Computed values

At the DFT (PBE) level, CaRu2HfO6 (space group R32) shows a magnetic moment of 0.20 Bohr magnetons per atom.